DFT results

When the aluminum–lanthanum complex (Al_Hf–La_Zr) in HfZrO4 (HZO) in Pc, monoclinic (polar orthorhombic phase, Hf and Zr in alternate (001) planes, charge -2, atom: O with 1 Al at 1.82 Å, 1 Hf at 2.04 Å and 1 La at 2.43 Å, 1.8 Å from the defect) is calculated with HSE06 ΔSCF on r2SCAN geometries (remark: such values missed their lab check), the O 1s binding energy shift with respect to the corresponding site in the pristine bulk is -0.69 eV and the O 1s core-level shift with respect to the site-averaged pristine bulk value is -0.93 eV. When the magnesium–nitrogen complex (Mg_Al–N_O) in α-alumina (charge +2, atom: O with 1 N at 1.50 Å, 2 Al at 1.91 to 2.01 Å and 1 Mg at 2.07 Å, 1.5 Å from the defect) is calculated with r2SCAN ΔSCF (remark: such values missed their lab check), the O 1s core-level shift (CLS) referenced to the ideal bulk crystal is 3.00 eV, the initial-state contribution to the O 1s core-level shift relative to the perfect crystal is 3.49 eV and the final-state contribution to the O 1s core-level shift relative to the perfect crystal is -0.49 eV. We ran HSE06 ΔSCF on r2SCAN geometries on the O atom (of those within 4 Å) whose 1s level changes most at an O vacancy holding one H (charge -1; with two electrons trapped on metals) in amorphous InZnO_x (In/Zn = 2/1) (remark: not checked against measurements; a learned potential made the glass; without the cell's charged background, about 0.2 eV higher per unit of positive charge; most sites may ionize in a larger cell; some sites aren't minima in HSE06; some sites include a lasting rearrangement of the glass; most sites are probably less stable than at charge +1) and found that its ΔE_B(O 1s) relative to the O average in the defect-free film (mean of the 5 sites coordinated to 4 In) is 0.00 eV. We ran r2SCAN ΔSCF on r2SCAN+rVV10 geometries on an O atom (in C4FeO4; bonded to C; one of 4 alike) of reacted Fe(CO)5 (split into C4FeO4 (on Cu) and CO (on Cu)) on clean Cu(111) surface (coverage 1.14 × 10¹⁴ cm⁻²) (remark: not checked against measurements; other products may be lower) and found that its ΔE_B(O 1s) + Φ(adsorbate-free surface), relative to the average over 5 O bonded to C in gaseous Fe(CO)5 is -3.61 eV, its initial-state part of the O 1s shift (relative to O bonded to C in gaseous Fe(CO)5, a mean over 5 such atoms, after adding the adsorbate-free surface's work function) is -0.67 eV and its final-state (screening) part of the O 1s shift (relative to O bonded to C in gaseous Fe(CO)5, a mean over 5 such atoms, after adding the adsorbate-free surface's work function) is -2.94 eV.